{"formula": "hexagonal-diamond Ge", "sg": "P6_3/mmc", "case": "biaxial ε∥ = -1.6%, (10-10) plane", "xc": "optB86b-vdW", "remark": "doubtful: the k-mesh, or the interpolation on it, may be too coarse", "lowest zone-centre optic mode frequency (negative when imaginary) [cm^-1]": 41.97}
{"formula": "ZnCl2", "sg": "R-3m", "xc": "PBE+D3(BJ)", "lowest zone-centre optic mode frequency (negative when imaginary) [cm^-1]": 119.6, "average ε∞": 3.561, "long-wavelength index of refraction (isotropic average)": 1.887, "optical birefringence (extraordinary minus ordinary)": -0.192, "lab value": "ZnCl2 (α, I-42d): refractive index 1.713 (at 589 nm, higher of two principal indices)"}
{"formula": "cubic SrHfO3", "sg": "Pm-3m", "xc": "LAK", "lowest zone-centre optic mode frequency (negative when imaginary) [cm^-1]": 45.68}
{"formula": "SnO2", "sg": "I4_1/amd", "case": "in the TiO2 lattice", "xc": "DFT (PBE)", "lowest zone-centre optic mode frequency (negative when imaginary) [cm^-1]": 93.92}
{"formula": "ordered Ge0.25Si0.75", "sg": "R3m", "case": "biaxial ε∥ = -1.5%, (0001) plane", "xc": "DFT (PBE)", "lowest zone-centre optic mode frequency (negative when imaginary) [cm^-1]": 93.70}
{"formula": "PbSrZr2O6", "sg": "R3m", "xc": "SevenNet-0 (machine-learned potential)", "lowest zone-centre optic mode frequency (negative when imaginary) [cm^-1]": -131.3}
{"formula": "Au2SiP2", "sg": "Cmcm", "xc": "MACE-MPA-0 (machine-learned potential)", "lowest zone-centre optic mode frequency (negative when imaginary) [cm^-1]": -133.5}
{"formula": "NbSSe", "case": "sheet", "xc": "DFT-LDA", "lowest zone-centre optic mode frequency (negative when imaginary) [cm^-1]": 162.6}
{"formula": "β-WSi2", "case": "biaxial ε∥ = -1.2%, (0001) plane", "xc": "DFT (PBE)", "lowest zone-centre optic mode frequency (negative when imaginary) [cm^-1]": 153.4}
{"formula": "ordered AlP0.5As0.5", "sg": "R3m", "case": "biaxial ε∥ = -2.4%, (0001) plane", "xc": "DFT (PBEsol)", "lowest zone-centre optic mode frequency (negative when imaginary) [cm^-1]": 81.63, "average ε∞": 8.855}
{"formula": "ordered Cd0.5Hg0.5Cl2", "sg": "P-4m2", "xc": "PBE+D3(BJ)", "lowest zone-centre optic mode frequency (negative when imaginary) [cm^-1]": 10.20, "average ε∞": 4.170, "long-wavelength index of refraction (isotropic average)": 2.042}
{"formula": "Lu2CuGa8", "sg": "P4/mmm", "xc": "BLYP", "lowest zone-centre optic mode frequency (negative when imaginary) [cm^-1]": 42.05}